DFT results

crystal	space group	case	functional	remark	result
Mg2HfZrN4	P2/m	+1.2% biaxial strain in the (010) plane	MS1	-	calculated minimum direct energy gap 1.389 eV
CrCu5	Cmmm	-	HSE06	not the ground state	calculated energy gap 0.00 eV